rev-vdW-DF2 predicts that the reaction CNC(CH3)NC* → CH3CNC* + CN* on Ru(0001) (remark: this method missed its lab check) has an E<sub>TS</sub> − E<sub>IS</sub>, with the adsorbed reactant as initial state of 1.40 eV.
optB88-vdW//rev-vdW-DF2 predicts that cyclo[CCCCHCHCH]* → CCHCHCHCC* on Al-terminated RuAl(100) (remark: the same calculation in rev-vdW-DF2 missed its lab check; only an estimate, as no saddle converged) has an E<sub>TS</sub> − E<sub>IS</sub>, with the adsorbed reactant as initial state of 2.29 eV.
RPBE//rev-vdW-DF2 predicts that Rh(211): cyclo[C(CH<sub>2</sub>CH<sub>3</sub>)CH<sub>2</sub>CH<sub>2</sub>CH<sub>2</sub>CH]* → cyclo[C(CH<sub>2</sub>CH<sub>3</sub>)CH<sub>2</sub>CH<sub>2</sub>CHCH]* + H* has an E<sub>TS</sub> − E<sub>IS</sub>, with the adsorbed reactant as initial state of 0.36 eV and a transition-state energy relative to the gas-phase reactant of -0.10 eV.
r²SCAN+rVV10//rev-vdW-DF2 gives Cl transfer from adsorbed Al(CH<sub>3</sub>CH(CH<sub>2</sub>)CH<sub>3</sub>)3Cl to the Al-terminated Al<sub>3</sub>Ti(110) surface to leave adsorbed Al(CH<sub>3</sub>CH(CH<sub>2</sub>)CH<sub>3</sub>)3 (remark: the same calculation in rev-vdW-DF2 missed its lab check; only an estimate, as no saddle converged) an E<sub>TS</sub> − E<sub>IS</sub>, with the adsorbed reactant as initial state of 0.54 eV.
RPBE//rev-vdW-DF2 predicts that the reaction CHNH2* → NH2* + CH* on Mo/Si-terminated tetragonal MoSi2(110) has an E<sub>TS</sub> − E<sub>IS</sub>, with the adsorbed reactant as initial state of 0.50 eV.
optB88-vdW//rev-vdW-DF2 gives the surface reaction Al(CH<sub>3</sub>CH(CH<sub>2</sub>)CH<sub>3</sub>)F(ads) → AlF(ads) + CH<sub>3</sub>CH(CH<sub>2</sub>)CH<sub>3</sub>(ads) on Al-terminated γ-TiAl(110) (remark: the same calculation in rev-vdW-DF2 missed its lab check; the top lies below the separated reactants or products) an E<sub>TS</sub> − E<sub>IS</sub>, with the adsorbed reactant as initial state of 0.53 eV.
optB88-vdW//rev-vdW-DF2 gives the elementary step CCHCHCCCHO* + * → CCHCHCCCO* + H* on Mo(111) (remark: the same calculation in rev-vdW-DF2 missed its lab check) an E<sub>TS</sub> − E<sub>IS</sub>, with the adsorbed reactant as initial state of 0.71 eV.
optB88-vdW//rev-vdW-DF2 gives SiBr<sub>3</sub>CH<sub>3</sub>* dissociation to SiBr<sub>3</sub>* and CH<sub>3</sub>* on the silicon-terminated (021) surface of C49-phase TiSi<sub>2</sub> (a < c < b setting) (remark: the same calculation in rev-vdW-DF2 missed its lab check) an E<sub>TS</sub> − E<sub>IS</sub>, with the adsorbed reactant as initial state of 1.71 eV and a transition-state energy relative to the gas-phase reactant of 1.15 eV.
r²SCAN+rVV10//rev-vdW-DF2 gives the elementary step SiHCl<sub>3</sub>* + * → SiCl<sub>3</sub>* + H* on W(110) (remark: the same calculation in rev-vdW-DF2 missed its lab check; it probably has a faster way to split; the saddle is mainly another motion than the bond's breaking) an E<sub>TS</sub> − E<sub>IS</sub>, with the adsorbed reactant as initial state of 0.18 eV and a transition-state energy relative to the gas-phase reactant of -0.54 eV.
rev-vdW-DF2 gives the elementary step CH<sub>3</sub>C(N)NCH<sub>2</sub>O* + * → CH<sub>3</sub>C(N)NCHO* + H* on Cu(111) (remark: this method missed its lab check) an E<sub>TS</sub> − E<sub>IS</sub>, with the adsorbed reactant as initial state of 0.75 eV.
rev-vdW-DF2 gives the dissociation of CH<sub>3</sub>C* into CH<sub>3</sub>* and C* on Mo/N-terminated β-Mo<sub>2</sub>N(001) (remark: this method missed its lab check) an E<sub>TS</sub> − E<sub>IS</sub>, with the adsorbed reactant as initial state of 0.78 eV.
rev-vdW-DF2 predicts that the reaction Ti(CH3CH(CH3)O)3(NH)* → Ti(CH3CH(CH3)O)3* + NH* on N/Ti-terminated TiN(100) (remark: this method missed its lab check) has an E<sub>TS</sub> − E<sub>IS</sub>, with the adsorbed reactant as initial state of 2.24 eV.
RPBE//rev-vdW-DF2 gives the decomposition SiHF<sub>2</sub>* → SiHF* + F* over Si-terminated IrSi(011), indexed with b < a < c (remark: the saddle has no imaginary mode on a rigid slab; the barrier may be far too high, as the path may not begin at the reactant's lowest pose) an E<sub>TS</sub> − E<sub>IS</sub>, with the adsorbed reactant as initial state of 0.42 eV.
rev-vdW-DF2 gives H scission step SiH<sub>3</sub>OC(CH<sub>3</sub>)(CHC(CH<sub>3</sub>)(O))* → SiH<sub>2</sub>OC(CH<sub>3</sub>)(CHC(CH<sub>3</sub>)(O))* + H* on the Ni/Si termination of NiSi(111) (remark: this method missed its lab check; a lower, chelated state may have been missed; the barrier may be too low, as DFT didn't follow the whole path) an E<sub>TS</sub> − E<sub>IS</sub>, with the adsorbed reactant as initial state of 0.16 eV.
optB88-vdW//rev-vdW-DF2 predicts that the reaction CH3C(CH)O* → CH3C(C)O* + H* on Ni(111) (remark: the same calculation in rev-vdW-DF2 missed its lab check) has an E<sub>TS</sub> − E<sub>IS</sub>, with the adsorbed reactant as initial state of 0.64 eV.
optB88-vdW//rev-vdW-DF2 gives the formation of surface-bound cyclopentadienyl and SiI<sub>3</sub> from adsorbed cyclo[CH(SiI<sub>3</sub>)CHCHCHCH] on the Ni termination of δ-Ni<sub>2</sub>Si(100) (lattice constants b < a < c) (remark: the same calculation in rev-vdW-DF2 missed its lab check) an E<sub>TS</sub> − E<sub>IS</sub>, with the adsorbed reactant as initial state of 0.58 eV and a transition-state energy relative to the gas-phase reactant of -2.05 eV.